First-principles data

Q: What does PET-OMAD-S (machine-learned potential) give for intermetallic Rh₂Cu₃Pt₃ (space group C222)?
A: The lowest zone-center optical phonon frequency (negative if imaginary) is 85.48 cm⁻¹.

Q: What does DFT-PBEsol give for the lithium niobium sulfide Li₃Nb₂S₁₁ (space group C2/c)?
A: The lowest zone-center optical phonon frequency (negative if imaginary) is 20.24 cm⁻¹.

Q: What does DFT-PBEsol give for the cesium silver sulfide CsAgS₃ (space group C2/c)?
A: The lowest zone-center optical phonon frequency (negative if imaginary) is 32.66 cm⁻¹.

Q: What does PBEsol+D3(BJ) give for PbH3Br (space group Cmc21)?
A: The lowest zone-center optical phonon frequency (negative if imaginary) is 20.20 cm⁻¹.

Q: What does hybrid DFT (HSE06) give for intermetallic NbRhCoCu (space group F4̄3m)?
A: The lowest zone-center optical phonon frequency (negative if imaginary) is 195.2 cm⁻¹.

Task: estimate the PET-OMAD-S (machine-learned potential) result for intermetallic Ti₅W₄Ir (space group P4/mmm).
Answer: lowest zone-center optical phonon frequency (negative if imaginary) 42.52 cm⁻¹

Task: estimate the PET-OMat-S (machine-learned potential) result for B2 Ba1 Be2 F2 Ni1 O6 (space group P3̄).
Answer: lowest zone-center optical phonon frequency (negative if imaginary) 97.42 cm⁻¹

Q: What does WC give for the gallium bismuth sulfide GaBiS₄ (space group Cmmm)?
A: The lowest zone-center optical phonon frequency (negative if imaginary) is -100.1 cm⁻¹.

Task: estimate the MACE-MPA-0 (machine-learned potential) result for the indium bismuth telluride In₃BiTe₂ (space group I4/mmm).
Answer: lowest zone-center optical phonon frequency (negative if imaginary) 10.61 cm⁻¹

Q: What does SevenNet-l3i5 (machine-learned potential) give for C1 P3 Ta8 (space group P422)?
A: The lowest zone-center optical phonon frequency (negative if imaginary) is 41.48 cm⁻¹.

Q: What does MACE-MPA-0 (machine-learned potential) give for the indium copper manganese sulfide In₂CuMnS₄ (space group Amm2)?
A: The lowest zone-center optical phonon frequency (negative if imaginary) is 41.95 cm⁻¹.

Q: What does MACE-MPA-0 (machine-learned potential) give for intermetallic TaMoCo₂ (space group P2₁/m)?
A: The lowest zone-center optical phonon frequency (negative if imaginary) is 82.60 cm⁻¹.